Computed values

We ran r²SCAN+rVV10 on SiH3(NiPr2) adsorbed on Si(100)-(2×1), with one Cl on each dimer atom (coverage 0.85 per nm², intact) and found that its shortest nonbonded distance from adsorbate Si to surface Cl is 3.59 Å and its largest change in Si-H bond length on adsorption is 0.011 Å. When SiH4 adsorbed on Cu(100), with half a layer of Cl in fourfold hollows (c(2×2)) (undissociated, 0.99 molecules/nm²) is calculated with r²SCAN+rVV10, the shortest nonbonded distance from adsorbate Si to surface Cl is 3.57 Å and the largest change in Si-H bond length on adsorption is 0.001 Å. When SiF4 adsorbed on chlorinated monoclinic HfO2(-111), with 2.3 terminal Cl and 6.9 bridging Cl per nm² (coverage 0.76 per nm², intact) is calculated with r²SCAN+rVV10, the shortest nonbonded distance from adsorbate Si to surface Cl is 3.51 Å and the largest change in Si-F bond length on adsorption is 0.007 Å. When SiH2Cl2 adsorbed on Ge(100)-(2×1), with one Cl on each dimer atom (coverage 0.78 per nm², intact) is calculated with r²SCAN+rVV10, the shortest nonbonded distance from adsorbate Si to surface Cl is 3.54 Å, the largest change in Si-H bond length on adsorption is -0.003 Å and the largest change in Si-Cl bond length on adsorption is 0.003 Å.